Computed values

Within r²SCAN, an In atom (bonded to 5 O; to 6 O without the defect; 2.49 Å from the defect) at an O vacancy (charge 0; the missing O was bonded to 4 In; nearest metals In at 2.0 Å, In at 2.0 Å, In at 2.5 Å, In at 2.6 Å and In at 3.3 Å) in amorphous In-Zn mixed oxide with a molar In-to-Zn ratio of 2:1 (remark: such values missed their lab check, which had only other elements; a learned potential made the glass; it may ionize in a larger cell; includes a lasting rearrangement of the glass) is found to have a ¹¹⁵In C_Q of 280 MHz and an asymmetry parameter η of the electric field gradient tensor of 0.33.
An In atom (with a share of the trapped electrons; neighbours O at 2.12, 2.15 and 2.18 Å; nearest metal Zn at 2.76 Å; 1.23 Å from the defect) at an O vacancy (charge 0; the missing O was bonded to 2 In and 1 Zn; nearest metals In at 1.2 Å, In at 2.1 Å, Zn at 2.2 Å, Zn at 3.1 Å and In at 3.4 Å) in amorphous In-Zn oxide (In:Zn = 5:1) was studied in LAK on r²SCAN geometries (remark: such values missed their lab check, which had only other elements; a learned potential made the glass), where its ¹¹⁵In C_Q equals 203 MHz and its asymmetry parameter η of the electric field gradient tensor equals 0.10.
An In atom (bonded to 6 O; 3.40 Å from the defect) at interstitial H (charge -1; as H on metal; nearest metals Ga at 1.5 Å, In at 2.5 Å, Ga at 2.6 Å, Ga at 3.1 Å and In at 3.4 Å) in amorphous In-Ga oxide (In:Ga = 2:1) was studied in HSE06 on r²SCAN geometries (remark: such values missed their lab check, which had only other elements; a learned potential made the glass; usually not the lowest form at this charge; includes a lasting rearrangement of the glass; the sign means little, as η is near 1), where its ¹¹⁵In C_Q equals 245 MHz.
An In atom (bonded to 6 O at 2.07 to 2.26 Å) in In2O3 (amorphous) (defect-free, melt-quenched sample 6) was studied in LAK on r²SCAN geometries (remark: such values missed their lab check, which had only other elements; a learned potential made the glass), where its ¹¹⁵In C_Q equals -210 MHz.
An In atom (bonded to 6 O at 2.11 to 2.34 Å) in amorphous In-Zn mixed oxide with a molar In-to-Zn ratio of 1:2 (defect-free, melt-quenched sample 3) was studied in LAK on r²SCAN geometries (remark: such values missed their lab check, which had only other elements; a learned potential made the glass; the sign means little, as η is near 1), where its ¹¹⁵In C_Q equals 165 MHz.
Within LAK on r²SCAN geometries, an In atom (neighbours O at 2.09, 2.11, 2.19, 2.25, 2.26 and 2.37 Å; nearest metal Zn at 3.05 Å; 3.0 Å from the defect) at interstitial H (charge +1; as a hydroxyl; nearest metals Zn at 2.5 Å, In at 2.8 Å, In at 2.9 Å, In at 2.9 Å and In at 3.0 Å) in amorphous In-Ga-Zn-O (In:Ga:Zn = 10:1:1) (remark: such values missed their lab check, which had only other elements; a learned potential made the glass) is found to have a ¹¹⁵In C_Q of -157 MHz and an asymmetry parameter η of the electric field gradient tensor of 0.53.
Within r²SCAN, an In atom (bonded to 5 O; 2.67 Å from the defect) at an O vacancy holding one H (charge -1; as H on metal; the missing O was bonded to 2 In and 2 Ga; nearest metals Ga at 2.3 Å, In at 2.3 Å, Ga at 2.5 Å, In at 2.7 Å and Ga at 2.8 Å) in amorphous In-Ga mixed oxide with a molar In-to-Ga ratio of 1:1 (remark: such values missed their lab check, which had only other elements; a learned potential made the glass; it may ionize in a larger cell; metals trap two of the electrons, and in HSE06 such forms are almost never as stable as charge +1) is found to have a ¹¹⁵In C_Q of 320 MHz and an asymmetry parameter η of the electric field gradient tensor of 0.47.
An In atom (bonded to 6 O at 2.09 to 2.30 Å) in amorphous In-Ga-Zn oxide (In:Ga:Zn = 3:2:1) (defect-free, quenched sample 4) was studied in r²SCAN with semicore states (remark: such values missed their lab check, which had only other elements; a learned potential made the glass), where its ¹¹⁵In C_Q equals -173 MHz.
An In atom (bonded to 5 O; 3.76 Å from the defect) at an O vacancy with one H 2.1 Å away (charge -1; as H on metal; the missing O was bonded to 2 Ga and 1 Zn; the metals nearest to the vacant site are Ga at 1.6 Å, Zn at 1.9 Å, Ga at 1.9 Å, Ga at 2.7 Å and Zn at 3.4 Å) in amorphous In-Ga-Zn-O (In:Ga:Zn = 2:1:1) was studied in HSE06 on r²SCAN geometries (remark: such values missed their lab check, which had only other elements; a learned potential made the glass; it may ionize in a larger cell; metals trap two of the electrons, and in HSE06 such forms are almost never as stable as charge +1), where its ¹¹⁵In C_Q equals 369 MHz.
An In atom (bonded to 6 O; 3.01 Å from the defect) at an O vacancy with one H 2.3 Å away (charge -1; as H on metal; the missing O was bonded to 4 In; the metals nearest to the vacant site are Ga at 1.6 Å, In at 2.2 Å, In at 2.3 Å, In at 2.6 Å and In at 3.7 Å) in amorphous In-Ga mixed oxide with a molar In-to-Ga ratio of 3:1 was studied in LAK on r²SCAN geometries (remark: such values missed their lab check, which had only other elements; a learned potential made the glass; it may ionize in a larger cell; metals trap two of the electrons, and in HSE06 such forms are almost never as stable as charge +1), where its ¹¹⁵In C_Q equals 219 MHz.
An In atom (bonded to 5 O; 3.37 Å from the defect) at interstitial H (charge -1; as H on metal; nearest metals Ga at 1.8 Å, In at 1.9 Å, Zn at 3.0 Å, In at 3.4 Å and In at 3.4 Å) in amorphous In-Ga-Zn-O (In:Ga:Zn = 3:1:1) was studied in r²SCAN (remark: such values missed their lab check, which had only other elements; a learned potential made the glass; usually not the lowest form at this charge), where its ¹¹⁵In C_Q equals -65 MHz and its asymmetry parameter η of the electric field gradient tensor equals 0.56.
An In atom (bonded to 5 O; 2.48 Å from the defect) at interstitial H (charge -1; as H on metal; nearest metals Ga at 1.5 Å, In at 2.5 Å, Ga at 2.8 Å, Ga at 2.9 Å and Ga at 3.2 Å) in amorphous In-Ga mixed oxide with a molar In-to-Ga ratio of 1:5 was studied in r²SCAN (remark: such values missed their lab check, which had only other elements; a learned potential made the glass; usually not the lowest form at this charge), where its ¹¹⁵In C_Q equals 125 MHz and its asymmetry parameter η of the electric field gradient tensor equals 0.23.